Computed values

[a mean-field microkinetic model on rev-vdW-DF2 (worse than guessing on published processes)] thermal ALD of Ni on Ni(111) from Ni(CO)4, then NH3, then H2, doses: 10 Pa for 2 s then 100 Pa for 10 s then 100 Pa for 10 s, with 5 s purges (remark: this model missed its lab check; may miss an oxide, with no Hubbard U; the model has no sink for the precursor's carbon, so any that stays limits growth; unlimited, CVD-like growth from an endless supply of gas, with solid C favoured): net Ni growth per cycle (200 °C) = 2200 atoms/nm², net Ni growth per cycle (300 °C) = 120000 atoms/nm²